- amorphous Al0.66Lu0.2La0.14O1.5: r²SCAN+rVV10 (remark: a learned potential made the glass) ρ 5.017 g/cm³, Young's modulus 110 GPa, average number of nearest neighbors per cation 5.04, average bond length 2.045 Å, energy of formation -3.42 eV/atom
- amorphous B60Li25Si15 oxide: r²SCAN+rVV10 (remark: a learned potential made the glass) ρ 2.119 g/cm³, Young's modulus 50.0 GPa, average number of nearest neighbors per cation 3.50, average bond length 1.603 Å, energy of formation -2.60 eV/atom
- amorphous Zr61Hf39 oxide: r²SCAN+rVV10 (remark: a learned potential made the glass) ρ 7.032 g/cm³, Young's modulus 142 GPa, average number of nearest neighbors per cation 6.54, average bond length 2.123 Å, energy of formation -3.68 eV/atom
- amorphous Ge0.27Si0.42Te0.31: r²SCAN+rVV10 (remark: a learned potential made the glass) ρ 4.386 g/cm³, Young's modulus 50.9 GPa, ⟨CN⟩ 3.39, average bond length 2.486 Å, energy of formation 0.123 eV/atom